First-principles data

PtGe2O4 [P21/c] / r2SCAN+rVV10 / calculated density: 8.080 g/cm^3 / average nearest-neighbour interatomic distance: 1.879 Å / cell parameter a: 4.879 Å / b-axis length: 5.937 Å / lattice parameter c: 6.350 Å / conventional-cell β: 115.4 °
CaLaAlSn intermetallic [Amm2, No. 38] / r2SCAN / calculated density: 4.449 g/cm^3 / average nearest-neighbour interatomic distance: 3.053 Å / cell parameter a: 4.384 Å / b-axis length: 4.770 Å / lattice parameter c: 11.59 Å / mean Al-site bond distance (CN = 2): 2.800 Å
Ni₃PdPt₄Ga₄ intermetallic [Cm, No. 8] / r2SCAN / calculated density: 13.50 g/cm^3 / average nearest-neighbour interatomic distance: 2.500 Å / cell parameter a: 7.558 Å / b-axis length: 8.136 Å / lattice parameter c: 5.668 Å / conventional-cell β: 108.7 °
Ti2NbSiGe5 [C2] / r2SCAN / calculated density: 6.858 g/cm^3 / average nearest-neighbour interatomic distance: 2.642 Å / cell parameter a: 4.904 Å / b-axis length: 8.474 Å / lattice parameter c: 6.758 Å / conventional-cell β: 90.05 °